| Compound | Symmetry | Functional | Result |
|---|---|---|---|
| orthorhombic Cl6TiV2 | Pnn2 | r2SCAN+U+rVV10 | cell volume per atom 22 Å3/atom |
| Li7MoTc5O24 | Pmn21 | HSE06 | computed bandgap energy 3.7 eV |
| rock-salt LaP | - | HSEsol | net magnetization 0.0 Bohr magnetons per atom |
| monoclinic Li3Ni4O8 | C2 | r2SCAN+U | ΔE_f -1.3 eV per atom |